Calculated properties

Task: estimate the r2SCAN+SOC result for the V<sub>Y</sub><sup>×</sup> defect (next to 2 Se and 4 Si) in Y<sub>2</sub>SiSe (P4/mmm) (32-atom cell, from the pure elements).
Answer: formation energy 5.28 eV

Task: estimate the PET-MAD-S 1.6 (machine-learned potential) result for a neutral Hg vacancy in β-Hg (I4/mmm) (32-atom cell, from the pure elements) (remark: doubtful: it relaxed to a cell whose proportions differ from the given one's by over 8%).
Answer: formation energy 0.29 eV

Q: What does HSE06 give for the V<sub>Cl</sub><sup>×</sup> defect in elpasolite Cs<sub>2</sub>NaBiCl<sub>6</sub> (30-atom cell, from the pure elements) (remark: doubtful: it includes the strain energy of another functional's geometry)?
A: The formation energy is 2.88 eV.

Task: estimate the HSE06 result for a neutral Ti-on-Ni antisite (site 4 of 4) in TiNi9Sb2 (P4/mmm) (48-atom cell, from the pure elements) (remark: doubtful: it includes the strain energy of another functional's geometry).
Answer: formation energy 0.22 eV

Q: What does LDA give for the V<sub>Al</sub><sup>×</sup> defect (site 1 of 2) in TaAl<sub>2</sub> (Pnma) (24-atom cell, Ta-rich) (remark: doubtful: it includes the strain energy of another functional's geometry)?
A: The formation energy is 2.02 eV.

Task: estimate the LDA result for the V<sub>Mg</sub><sup>×</sup> defect (site 1 of 3) in Mg<sub>5</sub>Ag<sub>6</sub>Al (C2/m) (24-atom cell, from the pure elements) (remark: doubtful: it includes the strain energy of another functional's geometry).
Answer: formation energy 1.75 eV

Task: estimate the r2SCAN+rVV10 result for a neutral Cr vacancy in ZnCr2Te4 (Fd-3m) (28-atom cell, from the pure elements) (remark: doubtful: it includes the strain energy of another functional's geometry).
Answer: formation energy 2.70 eV

Task: estimate the r2SCAN+D4 result for the Tl<sub>i</sub><sup>×</sup> defect in RbTlC<sub>2</sub>O<sub>6</sub> (R-3) (30-atom cell, from the pure elements).
Answer: formation energy 1.07 eV

Task: estimate the r2SCAN+SOC result for a neutral Ge-on-Sn antisite in SnGeSi4 (I-4m2) (30-atom cell, from the pure elements).
Answer: formation energy -0.40 eV

Task: estimate the HSE06 result for a neutral Ca vacancy (7-fold site) in Ca5InSi2 (Fmmm) (32-atom cell, from the pure elements) (remark: doubtful: it includes the strain energy of another functional's geometry).
Answer: formation energy 2.44 eV

Q: What does PBEsol give for a neutral Mg interstitial in RbMgCl3 (Pm-3m) (40-atom cell, from the pure elements)?
A: The formation energy is 3.63 eV.

Q: What does optPBE-vdW give for a neutral Bi interstitial in Sr8ZnBi5 (I-4) (28-atom cell, from the pure elements) (remark: doubtful: it includes the strain energy of another functional's geometry)?
A: The formation energy is -1.57 eV.

Task: estimate the HSE06 result for the Pd<sub>La</sub><sup>×</sup> defect (15-fold site) in La<sub>3</sub>Pd (Cmcm) (24-atom cell, Pd-rich) (remark: doubtful: it includes the strain energy of another functional's geometry).
Answer: formation energy -0.40 eV

Q: What does MACE-MPA-0 (machine-learned potential) give for a neutral Cu vacancy in TiAgCu4 (F-43m) (24-atom cell, from the pure elements)?
A: The formation energy is 0.92 eV.

Task: estimate the PBEsol result for the V<sub>Hf</sub><sup>×</sup> defect (15-fold site) in Hf<sub>10</sub>PtSb<sub>5</sub> (C2) (32-atom cell, from the pure elements).
Answer: formation energy 2.07 eV

Q: What does r2SCAN+D3(BJ)-ATM give for a neutral S vacancy (site 2 of 6) in Hg5ZnS6 (P3m1) (36-atom cell, from the pure elements)?
A: The formation energy is 1.42 eV.

Q: What does HSE06 give for the V<sub>Ga</sub><sup>×</sup> defect in SrGa<sub>2</sub>Al<sub>6</sub> (P4/mmm) (36-atom cell, from the pure elements) (remark: doubtful: it includes the strain energy of another functional's geometry)?
A: The formation energy is 0.73 eV.

Task: estimate the HSE06 result for a neutral Ni vacancy (site 2 of 3) in Ir3Ni5 (Cmmm) (32-atom cell, Ni-rich) (remark: doubtful: it includes the strain energy of another functional's geometry).
Answer: formation energy 1.60 eV

Q: What does HSE06 give for a neutral Ni-on-Zr antisite in Zr3Ni4Si2 (P31m) (27-atom cell, from the pure elements) (remark: doubtful: it includes the strain energy of another functional's geometry)?
A: The formation energy is 2.26 eV.

Q: What does rev-vdW-DF2 give for the V<sub>Cu</sub><sup>×</sup> defect (next to 6 Au, 4 Cu and 2 Pt) in PtAu<sub>2</sub>Cu<sub>3</sub> (C2/m) (36-atom cell, from the pure elements) (remark: doubtful: it includes the strain energy of another functional's geometry)?
A: The formation energy is 0.81 eV.

Task: estimate the BLYP+D3 result for the V<sub>Ge</sub><sup>×</sup> defect in Rb<sub>2</sub>GeCl<sub>4</sub>Br<sub>2</sub> (I4/mmm) (36-atom cell, from the pure elements) (remark: doubtful: it includes the strain energy of another functional's geometry).
Answer: formation energy 5.66 eV

Q: What does r2SCAN+D3(BJ) give for the V<sub>C</sub><sup>×</sup> defect in Y<sub>2</sub>CI<sub>2</sub> (P-3m1) (45-atom cell, from the pure elements) (remark: doubtful)?
A: The formation energy is 1.48 eV.

Q: What does PET-OMat-S (machine-learned potential) give for the V<sub>Ag</sub><sup>×</sup> defect (site 4 of 5) in Ag<sub>5</sub>Cu<sub>4</sub> (I4mm) (36-atom cell, Ag-rich)?
A: The formation energy is 0.77 eV.

Q: What does r²SCAN give for the V<sub>Pd</sub><sup>×</sup> defect (next to 4 Cu and 8 Pd) in Pd<sub>6</sub>CuBi (P4/mmm) (32-atom cell, from the pure elements)?
A: The formation energy is 1.28 eV.